Compound & System & Theory & Remark & Minimum segregation energy over all sites, relative to the most stable bulk Ru site (negative if bound) [eV] \\
\hline
Mo at the (11-23)[1-100] symmetric tilt grain boundary in hcp Ru & 1.21 solute atoms per nm² & DFT (r2SCAN) & this method missed its lab check & -0.34 \\